{"formula": "gas-phase MoI4 + AlH3 ligand-exchange product complex before dissociation into MoHI3 and AlH2I", "case": "triplet", "xc": "ωB97X-D3(BJ)", "I-Al Mayer bond order (additional bond between the two reactants)": 0.62, "total Hirshfeld charge on the first reactant's atoms [e]": 0.03, "net spin population on the first reactant's atoms": 1.94}